{"compound": "B20 CrGe", "space_group": "P213", "method": "PBEsol", "density of states N(E) averaged over approximately EF ± 0.2 eV [states/eV per atom]": 0.977, "spin polarisation in the vicinity of the Fermi level [%]": 28.11, "highest spin magnetic moment among all atomic sites [μB]": 0.741}
{"compound": "CdAsP", "space_group": "C2", "system": "at 0.5 GPa", "method": "SCAN+rVV10", "density of states N(E) averaged over approximately EF ± 0.2 eV [states/eV per atom]": 0.274}
{"compound": "GaAl4N2Sb3", "space_group": "R3m", "method": "PBEsol", "density of states N(E) averaged over approximately EF ± 0.2 eV [states/eV per atom]": 0.239}
{"compound": "3R-NbS2", "space_group": "R3m", "system": "at 1 GPa", "method": "vdW-DF-cx", "density of states N(E) averaged over approximately EF ± 0.2 eV [states/eV per atom]": 0.915, "mean Fermi velocity ⟨vF⟩ [10⁵ m/s]": 2.403}
{"compound": "TiNi6Pb", "space_group": "P4/mmm", "system": "using the TiNi6Ge cell parameters", "method": "r2SCAN+rVV10", "density of states N(E) averaged over approximately EF ± 0.2 eV [states/eV per atom]": 0.366}
{"compound": "NbS", "space_group": "P-6m2", "method": "BEEF-vdW", "density of states N(E) averaged over approximately EF ± 0.2 eV [states/eV per atom]": 0.649, "mean Fermi velocity ⟨vF⟩ [10⁵ m/s]": 5.460}
{"compound": "HfWS2Se2", "space_group": "Cm", "method": "r2SCAN+rVV10", "density of states N(E) averaged over approximately EF ± 0.2 eV [states/eV per atom]": 0.504, "Voigt–Reuss–Hill shear modulus [GPa]": 29.16, "polycrystalline Young's modulus (Hill) [GPa]": 70.98, "Voigt-Reuss-Hill Poisson ratio ν_VRH": 0.217}
{"compound": "Sc3CAs", "space_group": "Cmcm", "method": "r2SCAN+SOC", "density of states N(E) averaged over approximately EF ± 0.2 eV [states/eV per atom]": 0.702}
{"compound": "rutile WO2", "space_group": "P42/mnm", "system": "biaxial ε∥ = -0.5%, (100) plane", "method": "OFR2", "density of states N(E) averaged over approximately EF ± 0.2 eV [states/eV per atom]": 0.290, "total energy per atom referenced to zero strain [meV per atom]": 0.714, "average in-plane stress (σxx + σyy)/2 (tensile > 0) [GPa]": -1.879}
{"compound": "In3AlN2Sb2", "space_group": "Pmm2", "method": "r2SCAN", "density of states N(E) averaged over approximately EF ± 0.2 eV [states/eV per atom]": 0.272}
{"compound": "AlBiSe", "space_group": "Cmc21", "method": "vdW-DF2", "density of states N(E) averaged over approximately EF ± 0.2 eV [states/eV per atom]": 0.161}
{"compound": "Mg7Sn", "space_group": "Fm-3m", "method": "HSE06", "density of states N(E) averaged over approximately EF ± 0.2 eV [states/eV per atom]": 0.289}
{"compound": "delta-SnAu", "space_group": "P63/mmc", "method": "OFR2", "density of states N(E) averaged over approximately EF ± 0.2 eV [states/eV per atom]": 0.322, "mean Fermi velocity ⟨vF⟩ [10⁵ m/s]": 11.37}
{"compound": "Y2C electride", "space_group": "R-3m", "system": "-1.5% biaxial strain in the (10-10) plane", "method": "PBEsol", "density of states N(E) averaged over approximately EF ± 0.2 eV [states/eV per atom]": 0.924, "mean Fermi velocity ⟨vF⟩ [10⁵ m/s]": 2.287, "total energy per atom referenced to zero strain [meV per atom]": 4.057, "average in-plane stress (σxx + σyy)/2 (tensile > 0) [GPa]": -2.007}
{"compound": "Sc2RuAu", "space_group": "Fm-3m", "method": "LAK", "density of states N(E) averaged over approximately EF ± 0.2 eV [states/eV per atom]": 0.565, "mean Fermi velocity ⟨vF⟩ [10⁵ m/s]": 5.825}
{"compound": "CsCl-type MgLa", "method": "r2SCAN", "density of states N(E) averaged over approximately EF ± 0.2 eV [states/eV per atom]": 1.017, "mean Fermi velocity ⟨vF⟩ [10⁵ m/s]": 3.465, "Voigt–Reuss–Hill shear modulus [GPa]": 20.48, "polycrystalline Young's modulus (Hill) [GPa]": 51.22, "C11 [GPa]": 45.14, "C12 [GPa]": 28.76}
{"compound": "Ba2IrO6", "space_group": "Fm-3m", "system": "biaxial ε∥ = +1.5%, (110) plane", "method": "optB86b-vdW", "density of states N(E) averaged over approximately EF ± 0.2 eV [states/eV per atom]": 0.640}
{"compound": "TaAg5", "space_group": "C2/m", "method": "PBEsol", "density of states N(E) averaged over approximately EF ± 0.2 eV [states/eV per atom]": 0.401, "Voigt–Reuss–Hill shear modulus [GPa]": 46.00, "polycrystalline Young's modulus (Hill) [GPa]": 124.5, "Voigt-Reuss-Hill Poisson ratio ν_VRH": 0.353, "longitudinal wave velocity of the polycrystalline aggregate [km s⁻¹]": 4.114, "aggregate shear-wave velocity VS [km s⁻¹]": 1.962}
{"compound": "Sn3S2SeTe3", "space_group": "R3", "method": "LDA", "density of states N(E) averaged over approximately EF ± 0.2 eV [states/eV per atom]": 0.319}
{"compound": "Hf3InP", "space_group": "Cmcm", "system": "uniaxial strain ∥ [010]: +1.6%", "method": "r2SCAN", "density of states N(E) averaged over approximately EF ± 0.2 eV [states/eV per atom]": 0.639}
{"compound": "IrCo4Ni2", "space_group": "R3m", "system": "-2% biaxial strain in the (0001) plane", "method": "BEEF-vdW", "density of states N(E) averaged over approximately EF ± 0.2 eV [states/eV per atom]": 1.128, "spin polarisation in the vicinity of the Fermi level [%]": -51.42, "highest spin magnetic moment among all atomic sites [μB]": 1.715}
{"compound": "SrCuO2", "space_group": "Cmcm", "method": "mBEEF", "density of states N(E) averaged over approximately EF ± 0.2 eV [states/eV per atom]": 0.380, "spin polarisation in the vicinity of the Fermi level [%]": -55.13, "highest spin magnetic moment among all atomic sites [μB]": 0.551}
{"compound": "Pt2Pd2Fe5", "space_group": "C2/m", "method": "LDA", "density of states N(E) averaged over approximately EF ± 0.2 eV [states/eV per atom]": 0.929, "spin polarisation in the vicinity of the Fermi level [%]": -49.76, "highest spin magnetic moment among all atomic sites [μB]": 2.777}
{"compound": "Sc2Cu2Al2InSn", "space_group": "Cmmm", "method": "PBEsol", "density of states N(E) averaged over approximately EF ± 0.2 eV [states/eV per atom]": 0.453, "Voigt–Reuss–Hill shear modulus [GPa]": 58.38, "polycrystalline Young's modulus (Hill) [GPa]": 144.8, "Voigt-Reuss-Hill Poisson ratio ν_VRH": 0.240, "longitudinal wave velocity of the polycrystalline aggregate [km s⁻¹]": 5.325, "aggregate shear-wave velocity VS [km s⁻¹]": 3.114}